First-principles data

hybrid DFT (HSE06) gives the vacancy–H complex (V_W–Hᵢ) in 2H-S₂W (No. 194) (remark: v_W–H_i(-3) may not be converged; at or just beyond a band edge in HSE06) a (3−/2−) triple acceptor level above the valence band of 1.50 eV and a (3−/2−) triple acceptor level below the conduction band of 0.01 eV.
DD-RSH-CAM gives a Ca-for-Na substitution (Ca_Na) in BH₄Na (No. 137) a (0/+) donor level above the valence band of 8.39 eV, a (0/+) donor level below the conduction band of 1.55 eV, a (−/0) acceptor level above the valence band of 9.11 eV and a (−/0) acceptor level below the conduction band of 0.83 eV.